{"formula": "Mg5TaO3N3", "sg": "P31m", "xc": "HSE06", "computed direct gap Eg^dir [eV]": 4.80, "computed SOC-corrected band gap [eV]": 3.97}
{"formula": "anti-CdI2-type Ti2O", "sg": "P-3m1", "case": "compare: structure", "xc": "LDA", "volume in the local-density approximation [A^3/atom]": 11.57, "formation energy in the local density approximation [eV/atom]": -2.090}
{"formula": "LaNiAs", "sg": "P-6m2", "xc": "r2SCAN", "electron-phonon resistivity at 300 K [μΩ cm]": 58.6}
{"formula": "MgHg2ZnS4", "sg": "Pmn21", "xc": "at 0 K, r2SCAN", "max. clamped EO coefficient rij [pm/V]": 6.66, "best-direction ratio of clamped n³r to the dielectric constant along the field [pm/V]": 7.90, "max. n³r^S [pm/V]": 102.6}